Calculated properties

crystal; method; remark; ΔE_elec of reaction [eV]; thermodynamic driving force as ΔG of reaction at 200 °C, each gas at 1 bar [eV]; thermodynamic driving force as ΔG of reaction at 300 °C, each gas at 1 bar [eV]; thermodynamic driving force as ΔG of reaction at 400 °C, each gas at 1 bar [eV]
reaction W((CH3)3CN)2(N(CH3)2)2(g) + 12 O2(g) → W(s) + 12 CO2(g) + 15 H2(g) + 2 N2(g); r2SCAN+rVV10//rev-vdW-DF2; this method missed its lab check, putting depositions too far uphill; -39.35; -51.20; -53.10; -55.05